First-principles data

* theta-alumina, (001) slab, slab thickness = 10.9 Å: DFT-LDA mean nearest-neighbour distance 1.754 angstrom, slab thickness between the outermost nuclei 9.840 angstrom, minimum interatomic distance 1.696 angstrom
* BaHgO2 (R-3m), (11-20) slab, slab thickness = 6.3 Å: GGA-PBE mean nearest-neighbour distance 2.145 angstrom, slab thickness between the outermost nuclei 3.951 angstrom, minimum interatomic distance 1.989 angstrom